First-principles data

rock-salt HfN (Fm-3m, no. 225), compare: structure | RPBE against the same structure relaxed again | energy in RPBE above the lower structure in its try's report: 24 meV per atom